compound	case	theory	remark	result
B in place of one Si atom 0.7 Å below the Si/Ti-terminated TiSi(210) surface	axes b < c < a	rev-vdW-DF2	this method missed its lab check on pure metals	substitution energy E_sub with BH₃ gas minus 3/2 H₂ as the B reservoir and solid Si as the Si reservoir -0.05 eV; segregation energy relative to the equivalent site 5.0 Å below the surface (negative if this site is favored) 0.53 eV
β-Si₃N₄(0001) surface with OH and NH densities of 6.0 and 6.0 nm⁻², respectively	reaction O-H* + Mo(NMe2)4 → O-Mo(NMe2)3* + HNMe2 (Mo(NMe2)4 = tetrakis(dimethylamido)molybdenum), 1.50 nm² supercell, gas pressure 10 Pa	transition-state theory on optB88-vdW//r2SCAN+rVV10	r2SCAN+rVV10 missed its lab check on sticking probabilities; from a constrained structure, not a true saddle; the slab has a lower form; with estimated vibrations	Arrhenius activation energy of the reaction from the adsorbed state at 250 °C 0.54 eV; log10 of the first-order rate constant for reaction of the adsorbed species, in s⁻¹, at 250 °C 4.7; base-10 logarithm of the reactive sticking coefficient, 250 °C -3.8
binding of the C₂H₃O₂⁻ anion to [Ru(H₂O)₆]²⁺ yielding [Ru(C₂H₃O₂)(H₂O)₅]⁺ + H₂O in water	ligand, in any protonation state: acetate	ωB97M-V/SMD//B3LYP-D4 with 12 explicit outer waters plus a DLPNO-CCSD(T) correction found without them	the same calculation in ωB97M-V/SMD missed its lab check; the method's mean absolute error on like measurements is 2.3 log units; a structure keeps a stray imaginary mode	log10 of the stability constant at 25 °C 3.3
Ru(0001)-(2×2) with 0.25 ML of O in hcp sites	Mo atom (in Cl4Mo; bonded to 4 Cl, and to 3 Ru of the surface) of reacted MoCl5 (split into Cl4Mo (on Ru) and Cl (on Ru)), at a coverage of 0.99/nm²	r2SCAN ΔSCF on r2SCAN+rVV10 geometries	its lab check passed, but had no case like this; its calibration, in a metal, may not carry over; other products may be lower; less sure for a transition metal in a compound	binding energy of the Mo 3d5/2 photoemission line (zero at the Fermi level, calibrated using one measured line) 228.65 eV
bare W(110)	reaction SiMe2(nOct)(NMe2) → C12H28NSi* + H* (by C-H scission; SiMe2(nOct)(NMe2) = (dimethylamino)dimethyl(octyl)silane), 1.48 nm² cell	r2SCAN+rVV10	crowded by its periodic images	d_TS(C–H) of the bond cleaved in the reaction 1.40 Å; lower bound on the magnitude of the imaginary vibrational frequency at the transition state 965 cm^-1; zero-point energy of the transition state less that of the separated reactants -0.21 eV
Si(001)-(2×1):H surface, apart from the reacting sites	reaction AsH2C(CH3)3(g) → AsHC(CH3)3* + H* (dissociative adsorption) at the two atoms of one dimer (bare Si and bare Si), 2.36 nm² supercell	r2SCAN+rVV10	-	d(As–Si) at the TS (bond formed) 2.39 Å; d(H–Si) at the TS (bond formed) 2.26 Å; TS bond length of the As–H bond that is cleaved 1.62 Å; lower bound on the imaginary vibrational wavenumber of the transition state 716 cm^-1
lone Ir adatom on W-terminated WC(0001) with nothing else adsorbed	-	rev-vdW-DF2	the same calculation in r2SCAN+rVV10 missed its lab check on metal adatoms	E_b of the adatom relative to the free atom (negative = bound) -7.664 eV
EtSH adsorbed on Ge(100)-(2×1), with one H on each dimer atom	coverage 0.78 per nm², intact	r2SCAN+rVV10	not checked against measurements	ΔE_ads (negative means binding) -0.31 eV